DFT results

formula & symmetry & system & functional & remark & result \\
\hline
MgAu$_4$Zn$_2$Al(10-10) surface & R-3m & 6.5 Å slab & HSE06 hybrid DFT & doubtful: it includes the strain energy of another functional's geometry & surface energy per unit area 1.00 J/m² \\
Fe$_2$P$_2$O$_7$(010) surface & C2/m & 4.0 Å slab & r2SCAN meta-GGA & - & E$_{vac}$ − E$_{CBM}$ 3.78 eV \\
MgZrF6 & Fm-3m & Bi substituting for Zr, 1 in 4 & r2SCAN+rVV10 & - & substitutional energy 9.32 eV \\
TaNb$_2$WC$_4$(11-20) surface & R3m & 6.3 Å slab & DFT (PBEsol) & - & surface energy per unit area 3.22 J/m² \\
Mg$_6$Sb$_2$N & Fm-3m & - & r2SCAN meta-GGA & - & formation energy from the elements -0.46 eV atom⁻¹ \\
Ti5Sn3 & P63/mcm & Bi substituting for Sn, 1 in 12 & HSE06 hybrid DFT & - & substitutional energy 0.58 eV \\
BaPd$_2$Sb$_2$(100) surface & P4/nmm & 4.7 Å slab & HSE12s & - & calculated band gap E$_g$ 0.00 eV \\
BaZn$_3$Ga & I4mm & $\mathrm{Va_{Ba}}$ (q = 0), 25 atoms/cell & DFT-LDA & - & DOS near E$_F$ (about ±0.4 eV) 0.513 states/eV per atom \\
AuAgIn & P3m1 & $\mathrm{Va_{Au}}$ (q = 0) (site 4 of 4), 48-atom host supercell, chemical potentials taken from the elemental phases & DFT (PBEsol) & - & formation energy E$_f$ 0.42 eV \\
Zr$_2$WGe$_2$ & P4/mbm & $\mathrm{Hf_{Zr}}$, substitution level 1/12 & r2SCAN+SOC & - & DOS near E$_F$ (about ±0.4 eV) 0.304 states/eV per atom \\
RbScPo$_2$ & R-3m & - & r2SCAN+D3(BJ)-ATM+SOC & - & cell volume per atom 36.3 Å³ per atom \\
Ti$_4$Mo$_2$Si$_5$ & C2/c & $\mathrm{C_{Si}}$ (next to 4 Mo, 2 Si and 4 Ti), substitution level 1/20 & PET-OMAD-S (machine-learned potential) & - & substitutional energy 3.24 eV \\
scheelite-type CaMoO4 & I41/a & Ta substituting for Mo, 1 in 8 & r2SCANh & - & net spin magnetisation per cell 1 μB \\
Sc$_4$InAl$_2$N$_7$ & Cm & $\mathrm{Va_{Sc}}$ (q = 0) (site 2 of 4), 42 atoms/cell & optB88-vdW & - & calculated largest E$_g$ near the Fermi energy 1.345 eV; calculated ε(lowest unoccupied) − ε(highest occupied) 0.000 eV \\
Pt$_4$Pd$_3$(100) surface & Immm & 4.1 Å slab & BEEF-vdW & doubtful: it includes the strain energy of another functional's geometry & surface energy per unit area 1.81 J/m² \\
CaV$_2$O$_5$ & Pmmn & $\mathrm{Al_{V}}$, substitution level 1/8 & r2SCAN+rVV10 & - & net spin magnetisation per cell 0.000 μB; maximum spin magnetic moment on a single atom 0.764 μB \\